DFT results

Tl2Cd2(SO4)3 (P213) by vdW-DF2 -> computed least direct gap 3.72 eV
CdSnP2 chalcopyrite, geometry: r2SCAN-rVV10 by PBE0 -> computed least direct gap 1.80 eV; vs observed: band gap = 1.17 eV (chalcopyrite, direct, lowest interband transition A)
laurite (RuS2), structure relaxed at the r²SCAN level by HSE06 with spin-orbit coupling -> computed least direct gap 1.99 eV; vs observed: smallest direct gap = 1.85 eV
kesterite Cu2ZnSnS4, structure relaxed at the r²SCAN level by HISS -> computed least direct gap 1.81 eV